When hexagonal InSc$_2$Se(10$\bar{1}$1) in P6$_3$/mmc, hexagonal is calculated with r2SCAN+rVV10, the WF is 3.7 eV.
When GaVMoO7 in P-1 is calculated with r2SCAN+U, the mass per unit volume is 3.91 g/cm^3 and the signed distance to the hull of all other phases (positive above) is 2 meV/atom.
We ran r2SCAN on interstitial B in Ti3ZnN in Cmcm and found that its binding energy of a single interstitial B atom is -0.67 eV, its ΔV on adding one B atom is 8.6 Å3 and its Δμ$_{tot}$ of the cell upon incorporation of a single B atom is 0.00 Bohr magnetons.
We ran HSE06 on Cu2MoO4 in C2/c and found that its theoretical minimum direct band gap is 2.38 eV and its theoretical E$_{gap}$ with SO coupling is 2.33 eV.
We ran r2SCAN on hexagonal Ti$_4$SiN$_3$ in P6$_3$/mmc, hexagonal and found that its room-temperature resistivity is 37 μΩ cm.
We ran r2SCAN on Pr2RuIrSi2 in P-4m2 (remark: 4f moments left out) and found that its total magnetic moment per atom is 0.0 Bohr magnetons per atom.
When tetragonal NiHf$_4$Si(211) in P4/mcc, tetragonal is calculated with r2SCAN, the molecular H$_2$O adsorption energy (DFT, r2SCAN) is -1.17 eV.
We ran r2SCAN+rVV10 on tetragonal PbSe$_2$(112) in I4/mcm, tetragonal and found that its WF is 4.5 eV.